{"compound": "TiLaN2", "space_group": "R-3m", "method": "PBEsol+DMFT", "max. long-lived d moment (PM state) [μ_B]": 0.039, "highest instantaneous on-site magnetic moment of the d electrons [μ_B]": 1.317, "mass enhancement m*/m": 1.041}
{"compound": "ordered Zr0.25Ti0.75S2", "space_group": "R-3m", "method": "PBEsol+DMFT", "max. long-lived d moment (PM state) [μ_B]": 0.035, "highest instantaneous on-site magnetic moment of the d electrons [μ_B]": 1.432}